Calculated properties

* NpOSe (space group P4/nmm, No. 129): r²SCAN (remark: the magnetic order is undecided) magnetization M 1.00 μ_B/atom
* BaAc2MgO5 (space group I4/mcm): r²SCAN magnetization M 0.00 μ_B/atom
* WSeBr (space group F-43m): HSE06+D3 magnetization M 0.00 μ_B/atom
* RhSSb (space group Pmn2$_{1}$, No. 31): r2SCAN+rVV10 magnetization M 0.00 μ_B/atom
* Ni$_{3}$SiSn (space group P-6m2, No. 187): r²SCAN magnetization M 0.00 μ_B/atom
* BaBiPdSr (space group F-43m, No. 216): r2SCAN+rVV10 magnetization M 0.00 μ_B/atom
* CaZnN (space group P4/nmm): r2SCAN+rVV10 magnetization M 0.00 μ_B/atom
* KTh2ZrAs4 (space group R-3m): r²SCAN magnetization M 0.00 μ_B/atom
* Ba$_{2}$MgSn$_{2}$ (space group Cmcm, No. 63): r²SCAN magnetization M 0.00 μ_B/atom
* norsethite BaC$_{2}$MgO$_{6}$ (space group R-3c, No. 167): r²SCAN magnetization M 0.00 μ_B/atom
* Br$_{3}$CsSn (space group P4/mbm, No. 127): r2SCAN+rVV10 magnetization M 0.00 μ_B/atom
* Mo$_{2}$O$_{8}$RbSc (space group P-3m1, No. 164): r²SCAN magnetization M 0.00 μ_B/atom
* BeCsPS$_{4}$ (space group I-4, No. 82): r2SCAN+rVV10 magnetization M 0.00 μ_B/atom
* Na2TiGeO5 (space group P4/nmm): r²SCAN magnetization M 0.00 μ_B/atom
* Sb2Te5O16F8 (space group P-1): r2SCAN+rVV10 magnetization M 0.00 μ_B/atom
* RuSiY (space group P4/nmm, No. 129): r²SCAN magnetization M 0.00 μ_B/atom